First-principles data

Calculations on Ta2Nb3W2 in C2/m, No. 12 with DFT-r2SCAN yield an average volume per atom of 17.3 Å3/atom.
With DFT-r2SCAN, we obtain for LiY4S5 in I4/m, No. 87 an average volume per atom of 20.7 Å3/atom.
With DFT-r2SCAN, we obtain for Pd5AgTe in P4/mmm, No. 123 an average volume per atom of 17.2 Å3/atom.
Calculations on Ag2FeAlO4 in P-3m1 with r2SCAN+U yield an average volume per atom of 11.7 Å3/atom.
Calculations on Zn4Ta2O9 in P-3c1, No. 165 with DFT-r2SCAN yield an average volume per atom of 10.9 Å3/atom.
With DFT-r2SCAN, we obtain for Li3Sr3La5O12 in Pm, No. 6 an average volume per atom of 14.5 Å3/atom.
With DFT-r2SCAN, we obtain for Hf7As4 in C2/m, No. 12 an average volume per atom of 19.1 Å3/atom.
With DFT-r2SCAN, we obtain for Sr3In2Sn2 in Immm, No. 71 an average volume per atom of 34.2 Å3/atom.
Calculations on Cs2SnBr5Cl in I4mm with r2SCAN+rVV10 yield an average volume per atom of 34.1 Å3/atom.
Calculations on TlFe2AuBr8 in P-1, No. 2 with r2SCAN+U+rVV10 yield an average volume per atom of 32.2 Å3/atom.
With DFT-r2SCAN, we obtain for Ca2Pt4P3 in I-4m2, No. 119 an average volume per atom of 17.8 Å3/atom.
With DFT-r2SCAN, we obtain for Sr3C3H2 in Cmcm an average volume per atom of 18.4 Å3/atom.
Calculations on LiMn3S6 in C2/m with DFT-r2SCAN yield an average volume per atom of 18.8 Å3/atom.
With DFT-r2SCAN, we obtain for Ru6Ga5Ge in Cmmm, No. 65 an average volume per atom of 13.5 Å3/atom.
Calculations on Sc4ZrCo in C2/m, No. 12 with DFT-r2SCAN yield an average volume per atom of 21.4 Å3/atom.
With DFT-r2SCAN, we obtain for SrEuTiO4 in I4mm, No. 107 an average volume per atom of 13.4 Å3/atom.